Simulation summary

[rev-vdW-DF2] MoOCl4* + H* → MoOCl3* + HCl* step on the (321) surface of Mo (remark: this method puts whole depositions too far uphill): ΔrE for separately adsorbed species = 1.14 eV
[RPBE//rev-vdW-DF2] CH3OH_ad → CH2OH_ad + H_ad on PtSi (011) (Si-terminated, axes b < a < c) (remark: not checked against measurements): ΔrE for separately adsorbed species = -0.59 eV
[HSE06-D3(BJ)//r2SCAN+rVV10] OH-passivated 4H-SiC(0001) (one Si–OH bond per topmost Si), reaction O-H* + RuO4 → O-RuO3(OH)*, simulation cell cross-section 0.98 nm² (remark: not checked against measurements; on the hexagonally stacked one of this polytype's two terraces; the path was followed in a higher electronic state): ΔEr for forming the adsorbed products from the non-interacting reactants = 1.06 eV
[PBE0-D3(BJ) on r2SCAN+rVV10 geometries] amorphous Al2O3, reaction Al-O + H2O → Al-OH + H-O of one molecule with one Al-O bond, at one 1.83 Å bond picked for a low transition state and for a low product, with the attacked Al bonded to 5 O, and the leaving O to 3 Al at angles of 118° and 148° to the bond (remark: the same calculation in r2SCAN+rVV10 missed its lab check on reaction energies; a learned potential made the glass; other bonds change too; the search is unsure in glasses with a metal; includes a lasting rearrangement of the glass): reaction energy relative to the gas-phase molecule and the pristine glass (negative = exothermic) = -0.92 eV
[HSE06-D3(BJ)//r2SCAN+rVV10] Cl-covered Si(001)-2×1, strained by +1.5% in its plane, reaction Sn (second layer) + Si (top layer) → Sn (top layer) + Si (second layer) (direct exchange between the top two layers; the two bonded atoms swap places directly, with no adatom or vacancy to help), 2.44 nm² cell (remark: not checked against measurements): reaction energy = 0.08 eV
[rev-vdW-DF2] elementary step Ti(NH2)Br* → TiBr* + NH2* on TiN(100) with mixed N/Ti termination (remark: this method puts whole depositions too far uphill): ΔrE for separately adsorbed species = 1.94 eV
[optB88-vdW//rev-vdW-DF2] the reaction Al(CH3)3Cl* + ScCl2* → Al(CH3)2Cl* + Sc(CH3)Cl2* on Al/Sc-terminated Al3Sc(111) (remark: this method puts whole depositions too far uphill; an adsorbate has partly split): ΔrE for separately adsorbed species = -0.66 eV
[optB88-vdW//r2SCAN+rVV10] a-Si3N4 surface bearing 4.3 NH2 groups and 4.3 NH groups per nm², reaction Ru(tmm)(CO)3 → Ru(tmm)(CO)2* + CO (Ru(tmm)(CO)3 = tricarbonyl(trimethylenemethane)ruthenium) at a full inhibitor layer of CF3COOH (bound by CF3COOH + NH2* → C2O2F3* + NH3; 3.4 per nm²), less one molecule per cell,, simulation cell cross-section 1.16 nm² (remark: not checked against measurements; its edge-sharing tetrahedra may be unusually reactive; one patch of a glass that a learned potential made; the slab has a lower form): ΔEr for forming the adsorbed products from the non-interacting reactants = 0.38 eV, reaction energy between isolated reactants and isolated products = 0.59 eV
[HSE06-D3(BJ)//r2SCAN+rVV10] model SiOCH: methylated a-SiO2, 2.8 Si-CH3 nm⁻², 1.4 OH nm⁻², reaction [C2H3O2]* + Ru(chd)(CO)3 → [C2H3O2]Ru(chd)(CO)2* + CO (Ru(chd)(CO)3 = tricarbonyl(1,3-cyclohexadiene)ruthenium) at a full inhibitor layer of acetic acid (bound by AcOH + OH* → C2H3O2* + H2O; 0.7 per nm²), simulation cell cross-section 1.45 nm² (remark: not checked against measurements; one patch of a glass that a learned potential made; the slab may have a lower form): ΔEr for forming the adsorbed products from the non-interacting reactants = 0.90 eV, reaction energy between isolated reactants and isolated products = 1.04 eV
[optB88-vdW//rev-vdW-DF2] reaction [CH3][N]1[Si]2[N]([CH3])[C]12[CH3]* → cyclo[C(CH3)N(CH3)SiN(CH3)]* on Ru(10-11) (remark: not checked against measurements; a bond is so stretched that an adsorbate may be little more than its pieces): ΔrE for separately adsorbed species = 0.00 eV
[r2SCAN+rVV10//rev-vdW-DF2] bond scission of adsorbed CH3CH2CH2 that gives CH3CH2CH* and H* on platinum (111) (remark: not checked against measurements): ΔrE for separately adsorbed species = -0.17 eV
[rev-vdW-DF2] CH3NH(ads) → CH2NH(ads) + H(ads) on Si-terminated CoSi2(111) (remark: not checked against measurements): ΔrE for separately adsorbed species = 0.44 eV